First-principles data

r²SCAN gives stannite-type SnHgCu2S4 (-1% biaxial strain in the (001) plane) a lattice strain Δd/d0 of the (001) planes of 1.340 %.
GGA-PBEsol gives MnIrCoSn (F-43m) an atomic volume of 14.2 A^3/atom.
PET-MAD-S 1.6 (machine-learned potential) predicts that RhIrBa2Sb2F2 (P-4m2) has a minimum optical phonon frequency ω_min at the Γ point (imaginary modes negative) of 58.86 cm-1.
AM05 gives ZnLiTlS2 (I-4m2) an atomic volume of 20.2 A^3/atom.
r²SCAN gives KLaO2 (P63/mmc) (at 10 GPa) an elastic constant C33 of 142.0 GPa, an elastic constant C44 of 37.56 GPa, a Poisson's ratio (Hill) of 0.320, a longitudinal acoustic velocity (polycrystalline average) of 5.781 km/s, a polycrystalline shear wave velocity of 2.972 km/s and a Debye temperature from elastic wave velocities of 388.3 K.
GGA-PBEsol gives InAlZr4 (Pmmn) a density of states within about 0.4 eV of the Fermi energy of 0.956 states/eV per atom and an energy relative to the ordered P-6m2 structure of -4.857 meV/atom.
optB88-vdW predicts that C14H20MnN2S10 (P-1) has a net spin moment of 0.11 μ_B/atom.
DFT-LDA predicts that La6GeSb2 (Amm2) (remark: doubtful: it includes the strain energy of another functional's geometry) has a ΔEf of -0.80 eV/atom.
GGA-PBEsol predicts that MnPdIrFe (I-4m2) has a D_calc of 12.91 g cm⁻³, an average nearest-neighbor distance ⟨dNN⟩ of 2.619 Å, an a of 3.851 Å, a length of lattice vector c of 7.101 Å and an average distance from the Ir site to its 12 nearest neighbors of 2.654 Å.
Stillinger-Weber (force field) predicts that Hg5SSeTe3 (R3m) (+0.8% biaxial strain in the (0001) plane) has an atomic volume of 30.9 A^3/atom.
M11 gives C5H4P2O3Te2 (P-1) a computed minimum vertical band gap of 6.352 eV.
r²SCAN predicts that ZnCuP2O7 (C2) has an atomic volume of 10.8 A^3/atom.